At the DFT-r2SCAN level, ScSr2O3 in P4/nmm shows a net moment of 0.00 μB per atom.
According to r2SCAN+rVV10, ZrO5C2 in Cccm has a net moment of 0.00 μB per atom.